Computed values

NiGe4 in Pmm2, no. 25 by r2SCAN meta-GGA -> volume 19.2 Å³ per atom